DFT results

When the reaction Hf(NMe2)4 → HfC8H24N4(H)* (in which the surface's O-H bond parts, with what it took from the surface in brackets; Hf(NMe2)4 = tetrakis(dimethylamido)hafnium) at a full inhibitor layer of isopropanol (bound by iPrOH + OH* → C3H7O* + H2O; 5.0 per nm²) on amorphous HfO₂ film surface with an areal OH density of 6.7/nm² (1.19 nm² periodic slab model) is calculated with rev-vdW-DF2//r2SCAN+rVV10 (remark: not checked against measurements; a product has no bond to the surface, and might desorb; one patch of a glass that a learned potential made), the reaction energy to the adsorbed products, relative to the separated reactants is 0.62 eV.